formula	system	theory	remark	result
PtSSe (Se-Pt-S from the top) on GaS in the AbbA AcB stacking	stacking order: bottom → top, anions: uppercase, in-plane lattices: strained to match	rev-vdW-DF2	not checked against measurements; sensitive to the choice of valence shells	energy difference from the AbbA BaC stacking order 73.19 meV per unit cell; interlayer distance between facing atomic planes 3.667 Å
vdW heterojunction of 1L MgCl2 on 1L GaS with antiparallel AbbA-CbA stacking order	stacking order: bottom → top, anions: uppercase, in-plane lattices: strained to match	LDA	not checked against measurements	energy difference from the AbbA BaC stacking order 1.44 meV per unit cell; interlayer distance between facing atomic planes 3.020 Å; potential step ΔV (upper minus lower vacuum) 134.5 mV; interlayer shear phonon frequency with the layers treated as rigid 18.4 1/cm; ω_LBM (rigid layers) 35.7 1/cm